r2SCAN+SOC gives an Al dopant on a Si site in Ni₆SiS₂ (#107) (1 in 4) (remark: doubtful: it includes the strain energy of another functional's geometry) a substitution energy of -0.2 eV.

HSE06+D3(BJ) predicts that ordered BiSbS₀.₅Te₂.₅ (#10) has a calculated band gap of 0.5 eV.

PET-OMat-S+D3(BJ) (machine-learned potential) predicts that a neutral Be vacancy in BeCu2I4 (I-42m) (35-atom cell, from the pure elements) has a formation energy of 1.4 eV.

EAM (force field) gives WPt8 (I4/mmm) an elastic constant C44 of 64.70 GPa, a Poisson's ratio (Hill average) of 0.405, a longitudinal speed of sound in a polycrystal of 3.863 km/s, a transverse speed of sound in a polycrystal of 1.541 km/s and an elastic Debye temperature of 209.2 K.